1. ordered Sn0.25Si0.25Ge0.5 (space group #160), Sn-site Ga (site 2 of 2), substituted fraction x = 1/8: DFT (PBEsol) length of lattice vector a 4.085 angstrom, lattice parameter c 40.58 angstrom, average distance from the impurity site to the 4 nearest atoms 2.480 angstrom, per-atom volume change ΔV/V0 -1.651 %
2. Ca2Ir2Al3 (space group C2/m), neutral Ca-on-Al antisite (next to 2 Al and 4 Ir), 28-atom cell, from the pure elements: optB88-vdW (remark: doubtful: it includes the strain energy of another functional's geometry) defect formation energy 2.1 eV
3. Ca3Pd intermetallic, (010)-oriented film, roughly 10 Å in thickness, outermost Ca sites occupied by La: optB86b-vdW vacuum work function 2.8 eV
4. CaCu3 intermetallic (space group #166), (11-20) face, thickness t = 4.1 Å: optB88-vdW surface energy per unit area 1.3 J m⁻²
5. ordered LaIn0.5Ga0.5 (space group #123): PET-OMat-S (machine-learned potential) incompressibility 49 GPa
6. V2BaP4O14 (space group #2), vanadium-site Sn, substituted fraction x = 1/4: BLYP total spin moment per cell 7 Bohr magnetons, largest local magnetic moment (spin contribution) 2.093 Bohr magnetons
7. zirconium copper phosphide (Zr2Cu2P3) (space group #2), neutral Cu-site vacancy (6-fold site), supercell size: 28 atoms: r2SCAN+SOC electronic density of states near the Fermi level (within about 0.4 eV) 0.333 states/eV per atom
8. vanadium cadmium bromide (V2CdBr6) (space group #12): r2SCAN+D3(BJ) electron band mass 0.45 m₀
9. ordered Ta0.25Nb0.75C (space group #221), neutral Nb-site vacancy, supercell size: 32 atoms: DFT (PBEsol) electronic density of states near the Fermi level (within about 0.4 eV) 0.339 states/eV per atom
10. Zr3Au intermetallic (space group #123), (110) face, thickness t = 6.8 Å: DFT (PBEsol) surface energy per unit area 1.8 J m⁻²
11. PtPd intermetallic (space group #187), (11-20) face, thickness t = 9.5 Å: DFT-LDA (remark: doubtful) electronic density of states near the Fermi level (within about 0.2 eV) 2.019 states/eV per atom
12. Ba4Ag2O (space group P21/m): HSE06 hybrid DFT theoretical bandgap 0.0 eV
13. ZrThN2I2 (space group #99): rev-vdW-DF2 harmonic mean of the directional hole effective masses 0.488 m₀, formation energy referenced to the P4/nmm phases of ThNI and ZrNI 43.90 meV atom⁻¹
14. NbW4Mo2 intermetallic (space group #42), (010) face, thickness t = 8.9 Å: HISS vacuum work function 4.9 eV
15. Hf2MoRu intermetallic (space group #123): mBEEF electronic density of states near the Fermi level (within about 0.2 eV) 0.795 states/eV per atom, mean Fermi speed 5.273 10⁵ m/s
16. AgAu3Sn intermetallic (space group #15), (110) face, thickness t = 9.1 Å: HISS (remark: doubtful: it includes the strain energy of another functional's geometry) surface energy per unit area 0.7 J m⁻²
17. CoGaSn (space group Ima2): PET-OMat-S (machine-learned potential) G_VRH 45.05 GPa, isotropic Young's modulus in the Voigt–Reuss–Hill (VRH) scheme 117.7 GPa, ω_max(Γ) of the simulation cell 255.7 cm-1, ν (Hill average) 0.306, longitudinal sound speed in the polycrystalline material 4.413 km s⁻¹, vt (polycrystal) 2.332 km s⁻¹
18. Zr4PtGa intermetallic (space group #124), (101) face, thickness t = 6.3 Å: r2SCAN meta-GGA ⟨dNN⟩ 2.753 angstrom, distance between the top and bottom atomic planes of the slab 4.729 angstrom, minimum atomic pair distance r_min 2.666 angstrom
19. barium bismuth sulfide (Ba2Bi2S5) (space group #12), (100) face, thickness t = 11.8 Å: DFT-LDA electron affinity 2.8 eV
20. yttrium nickel zinc germanide (Y2Ni4ZnGe3) (space group #21), Ni-site Al (site 2 of 3), substituted fraction x = 1/12: r2SCAN meta-GGA substitution energy E_sub 0.0 eV
21. Ga3In3S2Te4 (space group #8), atomically thin sheet, 2L: rVV10 harmonic mean of the directional hole effective masses 1.206 m₀
22. MoVTe4 (space group Cm), sheet, 2 layers: r2SCAN+D3(BJ) electronic density of states near the Fermi level (within about 0.2 eV) 0.477 states/eV per atom
23. CsRbNaYCl6 (space group F-43m): DFT (PBEsol) calculated density 3.022 g/cm^3, ⟨dNN⟩ 2.840 angstrom, length of lattice vector a 10.61 angstrom, mean nearest-neighbour (NN) distance of cesium for a coordination number of 12 3.751 angstrom, mean nearest-neighbour (NN) distance of rubidium for a coordination number of 12 3.751 angstrom
24. HfTaNi6 intermetallic (space group #187), neutral Ni-site vacancy (site 2 of 2), supercell size: 24 atoms: vdW-DF-cx electronic density of states near the Fermi level (within about 0.4 eV) 0.512 states/eV per atom